First-principles data

Crystal, Space group, Method, Result
Y2Ni3GaSn4, P-4m2, r2SCAN meta-GGA, formation energy per atom -0.45 eV/atom
ZnAuTe2, I-42d, r2SCAN+rVV10, calculated band gap with SOC 0.00 eV
Ca2Ru2GeSi, P4mm, r2SCAN meta-GGA, C_abs/V of a small sphere in water (400–700 nm) 17 μm²/μm³; C_abs/V of a small sphere in water (700–1350 nm) 6.0 μm²/μm³
NaLi5Sn4, R3m, r2SCAN meta-GGA, D(EF) with spin-orbit interaction 0.24 per eV per atom
BaSrPtAl, R3m, r2SCAN+rVV10, mean Bader atomic volume of barium 42.3 Å^3; mean Bader atomic volume of strontium 37.7 Å^3; mean Bader atomic volume of platinum 42.2 Å^3; mean Bader atomic volume of aluminum 17.5 Å^3
NaAg2SnF8, P2/m, r2SCAN+rVV10, formation energy per atom -2.18 eV/atom
Y4Bi2TeSe, P2/m, r2SCAN+rVV10, ε1 at 633 nm 6.7; imaginary part of the dielectric function at 633 nm 6.7
AuIn5Te8, P-42m, r2SCAN+rVV10, elastic modulus c11 42.9 GPa; elastic modulus c12 26.7 GPa; elastic modulus c13 23.3 GPa; elastic modulus c33 42.6 GPa; elastic modulus c44 19.8 GPa; elastic modulus c66 24.3 GPa
ScSn, I41/amd, r2SCAN meta-GGA, elastic modulus c11 145 GPa; elastic modulus c12 85.7 GPa; elastic modulus c13 26.1 GPa; elastic modulus c33 143 GPa; elastic modulus c44 46.2 GPa; elastic modulus c66 88.0 GPa
Ni3Mo2O8(TeO3), C2/m, r2SCAN+U, elastic modulus c11 189 GPa; elastic modulus c12 88.9 GPa; elastic modulus c13 67.3 GPa; elastic modulus c22 189 GPa; elastic modulus c23 66.2 GPa; elastic modulus c33 156 GPa
HfRhPt, P63/mmc, r2SCAN meta-GGA, D(EF) with spin-orbit interaction 0.56 per eV per atom; cohesive energy including spin-orbit coupling 6.46 eV/atom
AgPtGaO4, Imma, r2SCAN meta-GGA, mean atomic volume 12.1 Å^3/atom
Rb4K2In2O5, C2/m, r2SCAN meta-GGA, VB1–VB2 splitting 0.90 eV
SrWON2, Pca21, r2SCAN shifted to the HSE06 gap, static index of refraction (electronic only) 2.72; ε∞ 7.42; 589 nm refractive index 3.08; Δn(λ → ∞) 0.178; refractive-index anisotropy at 589 nm 0.636; photon energy at which the direct absorption coefficient reaches 1 μm⁻¹ 2.30 eV
Y4PdS3, Cmmm, r2SCAN meta-GGA, reflectivity at 450 nm 35 %; reflectivity at 550 nm 37 %; reflectivity at 633 nm 41 %; reflectivity at 650 nm 40 %
CaLaZn4, Imm2, r2SCAN meta-GGA, interband contribution to ε2 at 3 eV 7.2; interband contribution to ε2 at 5 eV 6.3